DFT results

r²SCAN gives Rb4CuMnF8 (I4/mcm) a net moment of 0.43 μB/atom. GGA-PBE predicts that La2RuAlO6 (P4/mmm) has a net moment of 0.07 μB/atom. MACE-MPA-0+D3(BJ) (machine-learned potential) predicts that Zr5SiN8 (R-3m) has a lowest optical phonon at the zone centre (negative if imaginary) of 50.49 cm⁻¹. LDA predicts that a 2D sheet of ZnO (zinc oxide) (in the unit cell of NiO) has a work function of 3.04 eV. GGA-PBEsol predicts that ZrNbSiGe (Pmm2) has a density of states within about 0.2 eV of the Fermi level of 0.483 states/eV per atom. PET-OMat-S (machine-learned potential) gives InAl$_2$Bi$_3$ (P3m1) a bulk modulus of 35 GPa. GGA-PBE predicts that SiGe (Imm2) has a transverse speed of sound in a polycrystal of 3.806 km/s and an elastic Debye temperature of 446.9 K. PBE+D3(BJ) gives ScNbSe$_4$ (P$\bar{6}$m2) an energy of formation of -0.92 eV/atom. GGA-PBE gives a 2D sheet of Hf$_2$SnS$_3$Se$_3$ a mean distance to the nearest neighbour of 2.586 Å, a height between the outermost atoms of 3.342 Å, a lattice constant a of 3.729 Å, a lattice constant b of 19.53 Å and a mean distance from the Sn site to its 6 nearest neighbours of 2.672 Å. PBE+D3(BJ) predicts that TaWSe$_4$ (P$\bar{3}$m1) has a calculated band gap of 0.00 eV. GGA-PBE predicts that SbGaAs2 (Cm) has a density of states within about 0.4 eV of the Fermi level of 0.278 states/eV per atom. HSE06@PBE gives CsKCl$_2$ (R$\bar{3}$m) (at 6 GPa) a calculated smallest direct gap of 6.614 eV.